Formula; Space group; System; Theory; Result; measured
WMoAs₄Te₄; Pmma, orthorhombic; -; optB86b-vdW; "calculated density 6.96 g/cm³; formation energy ΔEcp relative to the most competing phases 40 meV/atom"; -
TaRu₄Al₃; P4/mmm, tetragonal; -; r2SCAN; "calculated density 9.96 g/cm³; formation energy ΔEcp relative to the most competing phases -3 meV/atom; E_coh per atom 6.27 eV atom⁻¹; electronic density of states at the Fermi level N(EF) 0.49 per eV per atom"; -
Ga14RhSiN16; Cm; -; r2SCAN; "calculated density 6.07 g/cm³; formation energy ΔEcp relative to the most competing phases 115 meV/atom; E_coh per atom 4.51 eV atom⁻¹"; -
Hf₂Se₃; Fddd, orthorhombic; -; r2SCAN; "calculated density 8.78 g/cm³; formation energy ΔEcp relative to the most competing phases 40 meV/atom; E_coh per atom 5.49 eV atom⁻¹; electronic density of states at the Fermi level N(EF) 0.40 per eV per atom"; -
Ca₅Y₄Ge₁₀; Cmmm, orthorhombic; -; r2SCAN; "calculated density 4.78 g/cm³; formation energy ΔEcp relative to the most competing phases 26 meV/atom; E_coh per atom 4.25 eV atom⁻¹; electronic density of states at the Fermi level N(EF) 0.30 per eV per atom"; -
Tl₄P₂O₇; P3̄, trigonal; NSP calculation; r2SCAN; "calculated density 7.49 g/cm³; E_coh per atom 4.48 eV atom⁻¹"; Tl4P2O7 (phase not stated): density 6.79 g/cm³ (288 to 298 K)
La₂C₃; I4̄3d, cubic; -; r2SCAN; "calculated density 6.05 g/cm³; formation energy ΔEcp relative to the most competing phases 14 meV/atom; E_coh per atom 6.44 eV atom⁻¹; electronic density of states at the Fermi level N(EF) 0.46 per eV per atom"; density 6.079 g/cm³ (X-ray density)
Si₃SbAs₃; C2/m, monoclinic; -; r²SCAN+D4; "calculated density 4.22 g/cm³; formation energy ΔEcp relative to the most competing phases 23 meV/atom"; -